Computed values

With HSE06 ΔSCF on r2SCAN+rVV10 geometries, we obtain for a C atom (in C9H24N3Zr; bonded to 2 H, N and C; one of 3 alike) of the adsorbed product of the step O-H* + Zr(NEtMe)4 → O-Zr(NEtMe)3* + HNEtMe on α-cristobalite SiO2(101) with 4.9 single silanols per nm² (coverage 0.61 per nm²) (remark: its lab check passed, but had no case like this; the product may have lower forms) a binding energy E_b of the carbon 1s level with respect to the vacuum level of the surface without adsorbates (calibrated to one measured line) of 290.87 eV. With r2SCAN ΔSCF on r2SCAN+rVV10 geometries, we obtain for a C atom (bonded to 3 H and C) of intact adsorbed Si(nPr)(OMe)3 on monoclinic HfO2(-111) hydroxylated to 2.3 bridged and 2.3 terminal OH groups/nm² (surface coverage 0.76 nm⁻²) (remark: its lab check passed, but had no case like this) a binding energy E_b of the carbon 1s level with respect to the vacuum level of the surface without adsorbates (calibrated to one measured line) of 289.80 eV. With RPBE ΔSCF on r2SCAN+rVV10 geometries, we obtain for a C atom (bonded to O and Ru, and to 2 Mo of the surface) of intact adsorbed tricarbonyl(2,3-dimethylbutadiene)ruthenium on Mo(110), with half a layer of O in threefold hollows (2×1) (coverage 0.89 per nm²) (remark: its lab check passed, but had no case like this; at best metastable, as a reacted form is lower) a binding energy of the C 1s photoemission line (zero at the Fermi level, calibrated using one measured line) of 284.70 eV. Calculations on a C atom (bonded to H, 2 C and Mg, and to Ru of the surface) of intact adsorbed MgCp2 on Ru(0001), with a quarter layer of O in hcp hollows (2×2) (coverage 0.99 per nm²) with RPBE ΔSCF on r2SCAN+rVV10 geometries (remark: its lab check passed, but had no case like this; partly dissociated, with a bond stretched by over 18%) yield a binding energy of the C 1s photoemission line (zero at the Fermi level, calibrated using one measured line) of 283.90 eV. Calculations on a C atom (bonded to 2 O and C, and to Si of the surface) of intact adsorbed EtCOOH on bare Si(100), with buckled dimers (p(2×2)) (coverage 0.85 per nm²) with PBEsol ΔSCF on r2SCAN+rVV10 geometries yield a binding energy E_b of the carbon 1s level with respect to the vacuum level of the surface without adsorbates (calibrated to one measured line) of 291.65 eV. With r2SCAN ΔSCF on r2SCAN+rVV10 geometries, we obtain for a C atom (in C2H6NSi; bonded to 3 H and N; one of 2 alike) of reacted SiH3(NMe2) (split into C2H6NSi (on Rh) and 3 × H (on Rh)) on bare Rh(111) (coverage 1.01 per nm²) (remark: its lab check passed, but had no case like this; other products may be lower; the hole is probably overscreened in this small cell; a charge-transfer final state, so the main line may lie higher) a binding energy of the C 1s photoemission line (zero at the Fermi level, calibrated using one measured line) of 285.81 eV.